Simulation summary

compound  space group  case  method  net spin magnetisation per cell [Bohr magnetons]  maximum local spin moment [Bohr magnetons]
K2BaCr2O8  R-3m  V substituting for Cr, 1 in 4  TM  1  0.276